DFT results

| Formula | Symmetry | System | Theory | Result |
|---|---|---|---|---|
| MgNb2O4 (magnesium niobium oxide) | Pbcm | - | r2SCAN | formation energy -2.71 eV/atom |
| YAgSe2 (yttrium silver selenide) | P2_12_12_1 | hole transport | HSE06 + spin-orbit coupling | highest power factor over relaxation time (with a coefficient of at least 100 microvolt per K, 600 K) 8.0 ×10¹⁰ W/(m K² s); highest power factor over relaxation time (with a coefficient of at least 100 microvolt per K, 900 K) 18 ×10¹⁰ W/(m K² s) |
| KCO2N5 | P2_1/c | - | HSE06 | electronic permittivity 2.43; refractive index 1.56; birefringence 0.325; reflectance below the gap 0.047; electronic polarisability 9.71 Å³ per formula unit |
| SrWON2 | Pca2_1 | - | r2SCAN | largest longitudinal e 4.11 C/m²; largest longitudinal d 49.6 pC/N; largest shear d 44.5 pC/N; size of hydrostatic d 30.3 pC/N; largest longitudinal g 124 mV m/N; largest thickness coupling k2 39.4 % |
| CaIn2SnO6 (calcium indium tin oxide) | R3 | - | r2SCAN | largest longitudinal e 0.29 C/m²; largest longitudinal d 2.6 pC/N; largest shear d 5.0 pC/N; size of hydrostatic d 0.2 pC/N; largest longitudinal g 26.7 mV m/N; largest thickness coupling k2 0.3 % |
| HfTi2S6 (hafnium titanium sulfide) | P-31m | for T = 300 K | r2SCAN+rVV10 | median speed (heat carriers along the worst direction) 2.0 km/s; median lifetime (heat carriers along the worst direction) 110 ps |
| BeCdGe2P4 | I-4 | electrons | HSE06 + spin-orbit coupling | Seebeck coefficient at 300 K (doping 1e+18 per cm³) -416 μV/K; Seebeck coefficient at 300 K (doping 1e+19 per cm³) -231 μV/K; Seebeck coefficient at 300 K (doping 1e+20 per cm³) -106 μV/K; Seebeck coefficient at 300 K (doping 1e+21 per cm³) -56 μV/K |
| Na2MnSiO4 | Pc | - | r2SCAN+U and HSE06 | largest longitudinal e 0.82 C/m²; largest longitudinal d 13.1 pC/N; largest shear d 19.2 pC/N; size of hydrostatic d 1.3 pC/N; largest longitudinal g 188 mV m/N; largest thickness coupling k2 9.7 % |